{"compound": "gaseous Mg(SiMe3)Cl", "system": "name: chloro(trimethylsilyl)magnesium", "method": "ωB97X-D3(BJ)", "Hirshfeld charge on the Mg atom [e]": 0.53, "Hirshfeld charge on the trimethylsilyl ligand [e]": -0.14, "Hirshfeld charge on the Cl atom [e]": -0.39}